* rhombohedral CuInSn2O6 in R3: DFT-r2SCAN heat of formation -1.58 eV/atom
* AuSnSb in F-43m: MS2 heat of formation -0.08 eV/atom
* monoclinic InAlSe2 in Cm: SCAN (remark: doubtful: it includes the strain energy of another functional's geometry) heat of formation -0.77 eV/atom
* orthorhombic Cu2Se3 in Immm: DFT-PBEsol heat of formation 0.05 eV/atom